## VO(AsO4) (space group Pnma)
GW (G₀W₀@r2SCAN) results
calculated least direct gap: 3.96 eV
quasiparticle weight at valence top: 0.72
quasiparticle weight at conduction bottom: 0.71
calculated band gap with spin-orbit coupling: 3.96 eV
calculated least direct gap with spin-orbit coupling: 3.96 eV

## α-cadmium uranate
r²SCAN results
calculated least direct gap: 2.50 eV
calculated band gap with spin-orbit coupling: 2.07 eV

## AgV<sub>2</sub>O<sub>6</sub> (space group P-1, no. 2)
HSE06 results
calculated least direct gap: 1.85 eV

## Li<sub>5</sub>S<sub>2</sub>Cl (space group P2<sub>1</sub>/c, no. 14)
HSE06 results
calculated least direct gap: 4.89 eV
calculated band gap with spin-orbit coupling: 4.75 eV